Calculated properties

HSE gives CuGaTeS (111̄) in Cc (terminated by Cu over S, from the bulk band edges) a VBM depth below vacuum of 5.66 eV.

r²SCAN gives skutterudite IrAs₃ (310) (terminated by a half-occupied layer of Ir over As, from the bulk band edges) a VBM depth below vacuum of 4.18 eV.

HSE predicts that K₂SrNb₆Cl₁₈ (101̄1) in R3̄ (terminated by Cl over Sr, from the bulk band edges) has a VBM depth below vacuum of 5.37 eV.

HSE predicts that monoclinic Cu₂GeS₃ (111̄) (terminated by 2 S over 2 Cu, from the bulk band edges) has a VBM depth below vacuum of 5.51 eV.

r²SCAN+rVV10 gives C₂₆H₃₆Cd₂N₂S₆ (001) in P1̄ (terminated by S (out of CS) over H, CdH₂ (out of CdCH₆), C, 2 C, C, HS, 2 C, 2 C, HS, H, C, 2 C, C, CdCH₆, H, CS and CNH₂, from the bulk band edges) a VBM depth below vacuum of 5.13 eV.

HSE predicts that Zn₂InGaO₅ (101̄0) in P6₃/mmc (terminated by Zn₂O₃ over In₂Ga₂O₄, from the bulk band edges) has a VBM depth below vacuum of 7.23 eV.

r²SCAN predicts that Al₂GeS (101) in I4̄2d (terminated by a half-occupied layer of Al over S, Al and Ge, from the bulk band edges) has a VBM depth below vacuum of 5.06 eV.

r²SCAN predicts that stannite Cu₂FeSnS₄ (001) (terminated by a half-occupied layer of Cu over 2 S, from the bulk band edges) has a VBM depth below vacuum of 4.91 eV.

r²SCAN predicts that La₄O₄Se₃ (010) in Amm2 (terminated by Se (out of La₄O₄Se₃) over La₄O₄Se (out of La₄O₄Se₃) and La₄O₄Se₃, from the bulk band edges) has a VBM depth below vacuum of 5.06 eV.

r²SCAN+rVV10 predicts that Y₂ZnSe₄ spinel (111) (terminated by a half-occupied layer of Y over Zn, from the bulk band edges) has a VBM depth below vacuum of 4.67 eV.

r²SCAN predicts that RbVO₃ (100) in Pbcm (terminated by Rb over O, from the bulk band edges) has a VBM depth below vacuum of 5.37 eV.

HSE gives the (001) surface of Tl6SCl4 in P4/mnc (ending in half a plane of Cl over Tl, from the bulk band edges) a VBM depth below vacuum of 5.46 eV.

r²SCAN predicts that CuAlSeS (111̄) in Cc (terminated by Cu over S, from the bulk band edges) has a VBM depth below vacuum of 5.27 eV.

r²SCAN predicts that CaTa₂O₆ (001) in C2/m (terminated by a half-occupied layer of Ca over O, from the bulk band edges) has a VBM depth below vacuum of 5.43 eV.

HSE gives the (001) surface of CaAl4O7 in C2/c (ending in 2 O over O, from the bulk band edges) a VBM depth below vacuum of 8.81 eV.

HSE gives Mg₂ZnAs₂ (101̄0) in P3m1 (terminated by a half-occupied layer of Mg over MgAs, from the bulk band edges) a VBM depth below vacuum of 3.64 eV.

r²SCAN+rVV10 predicts that B1 CaSe (110) (terminated by CaSe over CaSe, from the bulk band edges) has a VBM depth below vacuum of 5.02 eV.

r²SCAN+U predicts that BaTi₈O₁₆ (010) in P1̄ (terminated by Ba over 2 O, from the bulk band edges) has a VBM depth below vacuum of 2.43 eV.

HSE predicts that VF₄ (100) in P2₁/c (terminated by F over F and V, from the bulk band edges) has a VBM depth below vacuum of 10.45 eV.

r²SCAN+rVV10 gives C₁₂H₁₂BN₈Tl (100) in P1̄ (terminated by Tl over H, from the bulk band edges) a VBM depth below vacuum of 5.38 eV.

r²SCAN predicts that the (001) surface of NaAlF4 in Cmcm (ending in half a plane of F over NaAlF, from the bulk band edges) has a VBM depth below vacuum of 9.80 eV.

HSE gives Ba₂TmNbO₆ (100) in Fm3̄m (terminated by TmNbO₄ over O, from the bulk band edges) (remark: 4f levels left out) a VBM depth below vacuum of 6.35 eV.

HSE predicts that Cu₂NiMn₃O₈ (011̄2) in R3̄m (terminated by 2 O over NiMn, from the bulk band edges) has a VBM depth below vacuum of 5.12 eV.

r²SCAN gives Sr₂Cu₂CoO₂Se₂ (001) in I4/mmm (terminated by a half-occupied layer of Cu over Se, from the bulk band edges) a VBM depth below vacuum of 5.05 eV.

HSE gives the (210) surface of Sr6HfO8 in Fm-3m (ending in Sr2O2 (out of Sr4O2) over O, from the bulk band edges) a VBM depth below vacuum of 5.34 eV.

HSE predicts that Al₆(BO₃)₅F₃ (101̄0) in P6₃/m (terminated by a half-occupied layer of F over 2 O, from the bulk band edges) has a VBM depth below vacuum of 9.78 eV.

r²SCAN predicts that NaLiCO₃ (011) in P1 (terminated by Li over Li and O, from the bulk band edges) has a VBM depth below vacuum of 5.34 eV.

HSE gives Y₃GaO₆ (110) in Cmc2₁ (terminated by O over Y, from the bulk band edges) a VBM depth below vacuum of 6.26 eV.

HSE predicts that LaSiP₃ (102) in P2₁/c (terminated by La over P, from the bulk band edges) has a VBM depth below vacuum of 4.76 eV.

HSE predicts that the (10-1) surface of CaAsO3 in P-1 (ending in As over O, from the bulk band edges) has a VBM depth below vacuum of 6.51 eV.

HSE predicts that BaCaGaF₇ (111) in P2/c (terminated by 4 F over 3 F, from the bulk band edges) has a VBM depth below vacuum of 9.87 eV.

r²SCAN gives the (10-10) surface of La6Ti3S14 in P3 (ending in S over S, La, TiS and S, from the bulk band edges) a VBM depth below vacuum of 4.35 eV.